DFT results

1. Sc2ZrN3 (space group P-3m1), (10-10) surface, 8.3 Å film: HSE06 density of states within about 0.2 eV of the Fermi level 0.326 states/eV per atom
2. Fe2Co (11-20) surface (space group P-3m1, No. 164), slab thickness = 7.9 Å: GGA-PBEsol density of states within about 0.2 eV of the Fermi level 0.747 states/eV per atom, spin polarisation near the Fermi level -47.03 %, largest spin moment on one atom 2.790 μB